tetragonal BaSiAs2 (#122) by r2SCAN+rVV10 => incompressibility 51 GPa
orthorhombic Ca4Ga3Si (#25) by DFT (r2SCAN) => incompressibility 44 GPa
α-cesium lead chloride by r2SCAN+rVV10 => incompressibility 27 GPa [measured: bulk modulus 20.5 GPa (cubic perovskite, single crystal, 323 K, adiabatic, Hill average from single-crystal elastic constants, ultrasonic pulse)]
TiPdZn (P63/mmc) by DFT (r2SCAN) => incompressibility 149 GPa